First-principles data

Within GGA-PBEsol, As3PPu4 (Pm-3m) is found to have a net spin moment of 2.49 μB per atom.
Within GGA-PBEsol, Fe2PtCu2Ni2 (C2/m) is found to have a net spin moment of 0.99 μB per atom.
AgAuCoIn (I-4m2) was studied in WC, where its net spin moment equals 0.00 μB per atom.
Co2GaGe (Fm-3m) (fixed Co2AlGe cell) was studied in WC, where its net spin moment equals 0.29 μB per atom.
Within AK13, Ba2MnO6W (I4/mmm) (remark: not the ground state) is found to have a net spin moment of 0.50 μB per atom.
Within r²SCAN, Fe3Ni6PdPt2 (Pmm2) is found to have a net spin moment of 1.28 μB per atom.
Within LDA, Fe3Ni (P63/mmc) (at 8 GPa) is found to have a net spin moment of 0.63 μB per atom.
Within GGA-PBEsol, Mn4CoAl5 (P4/mmm) (+1% biaxial strain in the (001) plane, other dimensions held) is found to have a net spin moment of 0.90 μB per atom.
Mg2MnN3 (P-1) (uniaxial strain ε = -2% along [001]) was studied in HSE, where its net spin moment equals 0.00 μB per atom.
Experimentally, unstrained CoFe3 (phase not stated) has a saturation moment per atom of 2.5 μB (approximate peak value of Fe-Co alloys near this composition). Within BEEF-vdW, CoFe3 (Immm) (under biaxial strain of +3% in the (010) plane) is found to have a net spin moment of 2.39 μB per atom.
Within r²SCAN, AgNi3Pt2 (Cm) is found to have a net spin moment of 0.50 μB per atom.
Ga4Ir3Mn (Im-3m) was studied in LDA (remark: not the ground state), where its net spin moment equals 0.13 μB per atom.